Computed values

1. rock-salt TiN (Fm-3m), -2.4% uniaxial strain along [110]: PBEsol density 5.601 g/cm³, mean distance to the nearest neighbour 2.086 Å, shortest distance from Ti to its first shell of neighbours 2.086 Å, longest distance from Ti to its first shell of neighbours 2.109 Å, mean transverse strain 0.592 % [lab value: unstrained TiN (face-centred cubic, Fm-3m): density = 5.43 g/cm³]
2. B1 BaS, biaxial ε∥ = -0.5%, (001) plane: r2SCAN density 4.283 g/cm³, mean distance to the nearest neighbour 3.195 Å, shortest distance from Ba to its first shell of neighbours 3.195 Å, longest distance from Ba to its first shell of neighbours 3.217 Å, strain normal to the (001) plane 0.180 % [lab value: unstrained BaS (Fm-3m): density = 4.25 g/cm³ (given as specific gravity)]
3. C15 LaMg2 (Fd-3m, #227): PBEsol density 3.806 g/cm³, mean distance to the nearest neighbour 3.246 Å, lattice constant a 8.683 Å, mean distance from the Mg site to its 6 nearest neighbours 3.070 Å [lab value: density = 3.677 g/cm³, a = 8.73 Å (C15)]
4. HfZrV2N4 (P4/mmm, #123): PBEsol density 8.629 g/cm³, mean distance to the nearest neighbour 2.161 Å, lattice constant a 3.075 Å, lattice constant c 8.703 Å, mean distance from the V site to its 6 nearest neighbours 2.175 Å
5. ScInSi2O7 (C2): PBEsol density 4.197 g/cm³, mean distance to the nearest neighbour 1.720 Å, lattice constant a 6.571 Å, lattice constant b 8.582 Å, lattice constant c 4.717 Å, β of the conventional cell 102.7 °
6. cubic InP (F-43m, #216), biaxial ε∥ = +0.75%, (001) plane: PBEsol density 4.735 g/cm³, mean distance to the nearest neighbour 2.551 Å, shortest distance from In to its first shell of neighbours 2.551 Å, longest distance from In to its first shell of neighbours 2.551 Å, strain normal to the (001) plane -0.837 % [lab value: unstrained InP (F-43m): density = 4.79 g/cm³ (theoretical density)]
7. ZrW2 (Fd-3m, #227), biaxial ε∥ = +0.5%, (110) plane: PBEsol density 13.93 g/cm³, mean distance to the nearest neighbour 2.830 Å, shortest distance from W to its first shell of neighbours 2.667 Å, longest distance from W to its first shell of neighbours 2.693 Å, strain normal to the (110) plane -0.464 % [lab value: unstrained ZrW2 (Cu2Mg type, Fd-3m): density = 14.31 g/cm³]
8. Be2Ge (Fm-3m, #225): PBEsol density 3.979 g/cm³, mean distance to the nearest neighbour 2.307 Å, lattice constant a 5.329 Å, mean distance from the Ge site to its 8 nearest neighbours 2.307 Å
9. RbCaSb (P4/nmm, #129): PBEsol density 3.440 g/cm³, mean distance to the nearest neighbour 3.320 Å, lattice constant a 5.332 Å, lattice constant c 8.398 Å, mean distance from the Sb site to its 4 nearest neighbours 3.139 Å
10. NiRu (P4/mmm, #123): PBEsol density 11.14 g/cm³, mean distance to the nearest neighbour 2.559 Å, lattice constant a 2.559 Å, lattice constant c 3.636 Å, mean distance from the Ru site to its 12 nearest neighbours 2.563 Å
11. InAlSb2 (P3m1, #156): PBEsol density 5.023 g/cm³, mean distance to the nearest neighbour 2.710 Å, lattice constant a 4.470 Å, lattice constant c 7.361 Å, mean distance from the Sb site to its 4 nearest neighbours 2.746 Å
12. TiMoSiC (P63mc): PBEsol density 6.120 g/cm³, mean distance to the nearest neighbour 2.227 Å, lattice constant a 3.063 Å, lattice constant c 12.28 Å, mean distance from the Si site to its 12 nearest neighbours 2.835 Å